{"compound": "Al2Ca2Te5", "space_group": "P-3m1", "system": "under biaxial strain of -1.6% in the (0001) plane", "method": "r2SCAN+D3(BJ)", "energy relative to the unstrained cell [meV/atom]": 4.155, "mean in-plane stress, positive in tension [GPa]": -1.284}
{"compound": "La4Mg4N4SO3", "space_group": "Cm", "system": "(001) in-plane biaxial strain of +4.5%, no out-of-plane cell relaxation", "method": "r2SCAN meta-GGA", "remark": "doubtful: two programs disagree under PBEsol", "energy relative to the unstrained cell [meV/atom]": 37.93}
{"compound": "dolomite-type CdMgC2O6", "space_group": "R-3", "system": "-1.5% strain applied along the [11-20] axis", "method": "MACE-MPA-0 (machine-learned potential)", "energy relative to the unstrained cell [meV/atom]": 1.127, "uniaxial stress, positive in tension [GPa]": -2.230}
{"compound": "LuF3", "space_group": "Pm-3m", "system": "+2.4% strain applied along the [001] axis", "method": "WC", "energy relative to the unstrained cell [meV/atom]": 7.155, "uniaxial stress, positive in tension [GPa]": 4.929}
{"compound": "wurtzite ZnTe", "system": "(11-20) in-plane biaxial strain of +3%, no out-of-plane cell relaxation", "method": "CHGNet 0.3.0 (machine-learned potential)", "energy relative to the unstrained cell [meV/atom]": 14.40, "mean in-plane stress, positive in tension [GPa]": 2.542}
{"compound": "Mo9Ta3W4", "space_group": "Pm-3m", "system": "(110) in-plane biaxial strain of +2.4%, no out-of-plane cell relaxation", "method": "PET-OMAD-S (machine-learned potential)", "energy relative to the unstrained cell [meV/atom]": 30.71, "mean in-plane stress, positive in tension [GPa]": 12.35}
{"compound": "AgAlS2", "space_group": "Pna21", "system": "+3% uniaxial strain along [001]", "method": "r2SCAN+SOC", "energy relative to the unstrained cell [meV/atom]": 5.095, "uniaxial stress, positive in tension [GPa]": 2.616}
{"compound": "AgMg2F5", "space_group": "Cmcm", "system": "under biaxial strain of +2% in the (001) plane", "method": "SevenNet-l3i5 (machine-learned potential)", "energy relative to the unstrained cell [meV/atom]": 3.684, "mean in-plane stress, positive in tension [GPa]": 2.219}
{"compound": "TiAu4", "space_group": "I4/m", "system": "-2% biaxial strain in the (001) plane", "method": "r2SCAN meta-GGA", "energy relative to the unstrained cell [meV/atom]": 4.392, "mean in-plane stress, positive in tension [GPa]": -1.942}
{"compound": "Co3N", "space_group": "P6322", "system": "+0.8% biaxial strain in the (10-10) plane", "method": "r2SCAN meta-GGA", "remark": "doubtful", "energy relative to the unstrained cell [meV/atom]": 1.392, "mean in-plane stress, positive in tension [GPa]": 2.869}
{"compound": "Bi3SbSeTe5", "space_group": "R3m", "system": "under biaxial strain of +3% in the (0001) plane", "method": "r2SCAN+D3(BJ)", "energy relative to the unstrained cell [meV/atom]": 12.64, "mean in-plane stress, positive in tension [GPa]": 1.965}
{"compound": "CdI2-type NiO2", "system": "+2.25% shear, axes [11-20] and [1-100]", "method": "r2SCAN+D3(BJ)", "energy relative to the unstrained cell [meV/atom]": 2.274, "shear stress [GPa]": 3.337}